| formula | symmetry | functional | remark | result |
|---|---|---|---|---|
| InB3AsPSb2 | P1, no. 1 | DFT (PBEsol) | - | VRH shear modulus G 65.57 GPa; Hill Young's modulus E_H 160.7 GPa; highest Gamma-point phonon wavenumber of the calculated cell 660.2 cm⁻¹; alloy formation enthalpy from the C2 parent compounds InB3P2Sb2 and InB3As2Sb2 0.741 meV per atom; Poisson's ratio ν_H in the Hill approximation 0.225; Vickers hardness (empirical model) 9.902 GPa |
| RbClF2 | R-3m, no. 166 | SevenNet-l3i5 (machine-learned potential) | doubtful: it relaxed to a cell whose proportions differ from the given one's by over 8% | VRH shear modulus G 2.91 GPa; Hill Young's modulus E_H 8.04 GPa; second-order elastic constant C11 28.27 GPa; second-order elastic constant C12 10.15 GPa; second-order elastic constant C13 9.66 GPa; second-order elastic constant C33 9.07 GPa |